Simulation summary

formula  case  functional  remark  nuclear quadrupole coupling constant C_Q of ⁷¹Ga [MHz]
amorphous InGaZnO4 (cooled at 3 K/ps)  Ga atom (bonded to 5 O at 1.91 to 1.98 Å), defect-free, quenched sample 4  HSE06 on r2SCAN geometries  such values missed their lab check; a learned potential made the glass; the sign means little, as η is near 1  10.3